With r2SCAN+rVV10, we obtain for Al<sub>2</sub>HfTe<sub>5</sub> (C2/m) a calculated density of 5.59 g/cm^3, a decomposition energy ΔE<sub>d</sub> (compound minus competing phases) of 31 meV per atom and a crystal binding energy relative to isolated atoms of 4.00 eV per atom.
Calculations on TaMo<sub>2</sub>C<sub>2</sub> (P-3m1) with r2SCAN yield a modulus of rigidity (G) of 167 GPa and a modulus of elasticity of 425 GPa.
With r2SCAN, we obtain for ZrNbSi2 (Amm2) an E<sub>form</sub> of -0.77 eV per atom.
Calculations on YTiO<sub>3</sub> (Cc) with a test of r2SCAN+U's magnetic order (no splitting calculated) (remark: not an altermagnet) yield a mean AM spin splitting at the HSE06 level of 0.000 eV.
Calculations on Cu<sub>3</sub>RuO<sub>5</sub> (P2/m) with r2SCAN (remark: the magnetic order is undecided) yield a net magnetization of 0.00 μB per atom.
With r2SCAN, we obtain for Ba<sub>2</sub>MoTcO<sub>6</sub> (P4/mmm) an E<sub>form</sub> of -2.52 eV per atom.
Calculations on CoPtGa2Te6 (P2/m) with r2SCAN+rVV10 yield a net magnetization of 0.00 μB per atom.
Calculations on La<sub>2</sub>Pa<sub>2</sub>O<sub>7</sub> (Fd-3m) with HSE06 yield a theoretical E<sub>g</sub>^dir of 1.04 eV.
With r2SCAN+U, we obtain for SrLuCuFeO5 (P4mm) a bulk elastic modulus of 132 GPa.
Calculations on NiAlAsSe (P-3m1) with r2SCAN+rVV10 yield a volume per atom of 18.6 Å^3/atom.
With r2SCAN, we obtain for Sr<sub>4</sub>ZnN<sub>3</sub> (P2/m) (nonmagnetic calculation) a calculated density of 4.02 g/cm^3, a crystal binding energy relative to isolated atoms of 3.55 eV per atom and a N(E<sub>F</sub>) of 0.121 per eV per atom.
Calculations on RbLiFe<sub>2</sub>O<sub>4</sub> (I4/mmm) with r2SCAN+U yield an E<sub>form</sub> of -1.55 eV per atom.